Simulation summary

formula & space group & case & theory & remark & result & experimental value \\
\hline
Ga$_3$Al$_2$As$_3$Sb$_2$ & Cm & (010) face, 4.1 Å thin film & HSE & - & calculated band gap 2.13 eV & - \\
TaNi$_4$Al$_5$ & P4/mmm & (101) face, 11.2 Å thin film & SevenNet-l3i5 (machine-learned potential) & - & surface energy 2.04 J/m² & - \\
CuMn$_2$S$_4$ & Fd$\bar{3}$m & N$_{\mathrm{S}}$, 6.25% N substitution & HSE & - & net spin moment of the cell 27 μB; largest spin moment on one atom 3.672 μB & - \\
Au$_4$InGa$_2$ & R$\bar{3}$m & (10$\bar{1}$1) face, 10.9 Å thin film & GGA-PBEsol & - & density of states within about 0.2 eV of the Fermi level 0.329 states/eV per atom & - \\
SrRu$_2$O$_6$ & P$\bar{3}$1m & - & r²SCAN & - & shear modulus (Hill average) 39.85 GPa; Young's modulus (Hill average) 106.0 GPa; elastic constant C11 230.1 GPa; elastic constant C12 144.9 GPa; elastic constant C13 60.26 GPa; elastic constant C33 94.49 GPa & - \\
ZnTiSiO$_5$ & Cc & Bi$_{\mathrm{Si}}$, site fraction 1/4 & r²SCAN+D3(BJ) & - & net spin moment of the cell 1 μB; largest spin moment on one atom 0.197 μB & - \\
Ta2NbMoCo12 & C2 & neutral Ta vacancy, 32-atom cell, from the pure elements & HSE & doubtful: it includes the strain energy of another functional's geometry & formation energy -5.94 eV & - \\
InAl$_5$P$_3$Sb$_3$ & P3m1 & Pb$_{\mathrm{In}}$, site fraction 1/4 & HSE & - & calculated gap between filled and empty levels 0.000 eV & - \\
Cd2SeTe & Pmm2 & neutral Te vacancy (site 1 of 3), 24-atom cell, from the pure elements & rVV10 & doubtful: it includes the strain energy of another functional's geometry & formation energy 1.84 eV & - \\
LaMoCuAl$_5$ & C2 & - & WC & - & density of states within about 0.4 eV of the Fermi level 0.512 states/eV per atom & - \\
MnNiP & P$\bar{6}$2m & Pt$_{\mathrm{Ni}}$, 11.1% Pt substitution & LDA & - & density of states within about 0.4 eV of the Fermi level 0.673 states/eV per atom; spin polarisation near the Fermi level -45.05 %; net spin moment of the cell 19.96 μB; largest spin moment on one atom 2.445 μB & - \\
kotulskite (PdTe) & P6$_3$/mmc & (11$\bar{2}$0) face, 8.3 Å thin film & vdW-DF3-opt1 & - & calculated band gap 0.00 eV & bulk PdTe (NiAs type, P63/mmc): band gap 0 eV (a metal, no gap) \\
SnGe$_4$Si & Cm & (010) face, slab thickness 8.2 Å, H-passivated & r²SCAN & - & ionization potential 4.60 eV & - \\
NaCoF3 & Pnma & (100) surface, 11.2 Å film & GGA-PBEsol & not the ground state & net magnetic moment 0.60 μB per atom & - \\
SrScPt$_2$Zn & I$\bar{4}$m2 & (100) face, 10.4 Å thin film & r²SCAN & - & surface energy 1.11 J/m² & - \\
Nb$_3$N & Pnma & Ti$_{\mathrm{Nb}}$ (14-fold site), site fraction 1/24 & GGA-PBEsol & - & substitution energy -0.34 eV & - \\